SrTa2O3(PO4)2 [R-3m] by r2SCAN meta-GGA -> E_form -2.92 eV atom⁻¹
Sc7Ni2Te2 (scandium nickel telluride) [Imm2], (0 0 1) surface by r2SCAN meta-GGA -> specific surface energy 1.00 J m-2
ordered HfSe1.5S1.5 [Pm] by r2SCAN+rVV10 -> magnetic moment per atom 0.00 μB per atom
Hg4ZnTeS4 [I-4m2], face: (1 1 10) by r2SCAN+rVV10 -> ⟨γ⟩_Wulff 0.33 J m-2, relative area of the most exposed facet family in the Wulff construction 51 %, particle flatness (Wulff model) 1.39, elongation of the equilibrium morphology 1, Wadell sphericity of the Wulff polyhedron 0.90, energy of formation for a particle 5 nanometres in size -0.238 eV atom⁻¹
1:2 ordered perovskite Ba3CoNb2O9 by r2SCAN meta-GGA -> elongation of the equilibrium morphology 1, particle flatness (Wulff model) 1.11, relative area of the most exposed facet family in the Wulff construction 39 %, ⟨γ⟩_Wulff 0.993 J m-2, energy of formation for a particle 5 nanometres in size -2.851 eV atom⁻¹, Wadell sphericity of the Wulff polyhedron 0.96
CsCl-type FeRh(1 1 0) by r2SCAN meta-GGA (remark: on (110), next to Fe and Rh) -> r2SCAN dissociative adsorption energy of H2O (adjacent fragments) -1.03 eV
AuGa26As27 (gold gallium arsenide) [F-43m] by r2SCAN meta-GGA -> E_form -0.41 eV atom⁻¹
A15 Mo3Al [Pm-3n], (100) surface by BEEF-vdW, on RPBE's structures -> CO adsorption energy (BEEF-vdW) -1.89 eV
CdIn2F4 [I4/mmm] by DD-RSH-CAM with spin-orbit coupling -> computed difference between the lowest direct and fundamental band gaps (E_dir − E_g) in DD-RSH-CAM 0.93 eV
Mg2Ir intermetallic [I4/mmm] by r2SCAN meta-GGA -> volume per atom 16.5 A^3/atom
Mg2Rh3Sb (magnesium rhodium antimonide) [P-3m1] by r2SCAN meta-GGA -> modulus of elasticity in shear 76 GPa, Young's modulus 196 GPa
1T-GeTe2 [P-3m1] by r2SCAN+rVV10 -> B_0 29 GPa
PbIn4Te7 [Pmn21] by the study of doping limits (r2SCAN, against HSE06's band edges) -> n-type pinning energy below the CBM 0.55 eV
NbRhSn half-Heusler(2 1 0) by r2SCAN+rVV10 -> specific surface energy 2.37 J m-2
V3O5 (vanadium oxide) [P2/c], (1 0 0) surface by r2SCAN+U+rVV10 (remark: may be polar) -> specific surface energy 1.55 J m-2
zinc-blende ZnS by r2SCAN meta-GGA -> density ρ 4.13 g/cc, formation energy with respect to competing phases -599 meV atom⁻¹, cohesive energy of the solid 3.19 eV atom⁻¹ [experimental value: density = 4.1 g/cm³ (sphalerite), cohesive energy = 3.17 eV per atom (β, 298 K)]
Ag2In2SeS3 [C2] by r2SCAN+rVV10 -> density ρ 5.15 g/cc, formation energy with respect to competing phases 5 meV atom⁻¹, cohesive energy of the solid 3.47 eV atom⁻¹
ZnZr4N3 (zinc zirconium nitride) [P63/mmc] by r2SCAN meta-GGA -> ΔE for the lowest-energy site swap of two unlike atoms 2.62 eV
BaZr4S8 (barium zirconium sulfide) [R-3m] by r2SCAN+rVV10 -> E_form -1.96 eV atom⁻¹
Mg3MnNi2 intermetallic [Fd-3m] by r2SCAN meta-GGA -> modulus of elasticity in shear 50 GPa, Young's modulus 122 GPa
Ca5Ge2N6 [C2/c] by HSE06 hybrid DFT -> computed bandgap 3.19 eV
Ti15OsS32 [Cm], (001) surface by r2SCAN meta-GGA -> specific surface energy 0.43 J m-2
ZrTiN (zirconium titanium nitride) [Pmmn], O in an interstitial position (O_i) by r2SCAN meta-GGA -> E_b of one added O atom 5.34 eV, lattice volume expansion due to a single oxygen interstitial -2.1 Å3, Δμ_tot of the cell upon incorporation of a single O atom 0.00 μB
D022 TiAl3(0 0 1) [I4/mmm] by r2SCAN meta-GGA -> specific surface energy 1.95 J m-2